Within DFT-r2SCAN, Se₀.₇₂Ge₀.₁₈Sn₀.₁ glass (remark: a learned potential made the glass) is found to have a static dielectric constant ε_0 of 10.024.
amorphous Si77La13K10 oxide was studied in DFT-r2SCAN (remark: a learned potential made the glass), where its static dielectric constant ε_0 equals 6.261.
Zr₀.₃₅Ta₀.₃Hf₀.₁₈La₀.₁₇O₂.₀₆ glass was studied in DFT-r2SCAN (remark: a learned potential made the glass), where its static dielectric constant ε_0 equals 21.291.
Within DFT-r2SCAN, amorphous Ge29Ga18Te53 (remark: a learned potential made the glass) is found to have a static dielectric constant ε_0 of 21.621.